When a Ge monovacancy in the vicinity of the Si0.75Ge0.25(110)/SiO2 interface with Si0.75Ge0.25 epitaxially strained to Si (8.7 Å into Si0.75Ge0.25 from interface 1, local environment 2 Ge + 2 Si) is calculated with HSE06 (remark: one site in one model; one charge is only metastable; this method missed its lab check), the defect transition level above the valence band of Si0.75Ge0.25 for charge +2 → +1, without lattice relaxation after the transition is -0.16 eV, the Franck-Condon shift in the final state of the +2 → +1 charge transition is 0.16 eV, the defect transition level above the valence band of Si0.75Ge0.25 for charge +1 → +2, without lattice relaxation after the transition is -0.49 eV, the Franck-Condon shift in the final state of the +1 → +2 charge transition is 0.17 eV and the configuration coordinate displacement ΔQ for the +2/+1 transition is 5.1 amu^½ Å.